According to r2SCAN with HSE06 band edges, an oxygen vacancy defect (v_O) in Bi₄O₄Se₃ in Amm2, #38 (at (0, 0, 0.58), Wyckoff 2a) (remark: further charges may be stable; By its imaginary polar vibration the perfect crystal would distort at 0 K, and these numbers are for the undistorted form) has a (0/+2) level relative to the valence band maximum of 0.49 eV, a (0/+2) level's depth below the conduction band minimum of 0.74 eV, a (-2/0) level relative to the valence band maximum of 0.78 eV and a (-2/0) level's depth below the conduction band minimum of 0.45 eV.